Computed values

At the HSE level, Ta₁₆V₂N₉ (C2/m, no. 12) (intermediate defect pair) (remark: doubtful: it includes the strain energy of another functional's geometry) shows a pair binding energy (negative = bound) of -0.006 eV.
At the r²SCAN-L level, ordered Hf₄.₅Ti₀.₅N₂ (P1, no. 1) (distant dopant pair) (remark: doubtful: it includes the strain energy of another functional's geometry) shows a pair binding energy (negative = bound) of -0.023 eV.
According to HSEsol+SOC, Sb₁₂P₂Se₁₄Te₇ (P1, no. 1) (intermediate defect pair) (remark: doubtful: it includes the strain energy of another functional's geometry) has a pair binding energy (negative = bound) of -0.087 eV.
According to rMS-RPBEl, Zr₅TaCoGa₂ (Cm, no. 8) (dopants close together) (remark: doubtful: it includes the strain energy of another functional's geometry) has a pair binding energy (negative = bound) of 0.376 eV.